{"compound": "Sr2RhPdN", "space_group": "P4/mmm", "method": "r2SCAN meta-GGA", "unscreened free-electron (Drude) plasma energy [eV]": 4.07, "smallest principal Drude plasma energy ħω_p [eV]": 1.42, "first (lowest) plasmon energy [eV]": 4.69, "spectral width of the transmission window above the plasmon [eV]": 0.00, "solar absorptance αs (opaque) [%]": 45, "luminous transmittance of a 10 nm thick film [%]": 34}